First-principles data

r²SCAN ΔSCF on r²SCAN+rVV10 geometries predicts that a surface Mg atom (bonded to 5 O, and to F of the adsorbate; 0.1 Å above the adsorbate-free surface's top heavy atom) beside reacted NF3 (split into FN (on Mg and O) and 2 × F (on Mg)) on bare (100) face of MgO (surface coverage 0.71 nm⁻²) (remark: its lab check passed, but had no case like this; other products may be lower) has a Mg 2p3/2 BE shift from the substrate signal of 0.99 eV, an initial-state contribution to the Mg 2p3/2 core-level shift relative to the substrate peak of 0.70 eV and a final-state component of the Mg 2p3/2 CLS (referenced to the substrate line) of 0.29 eV.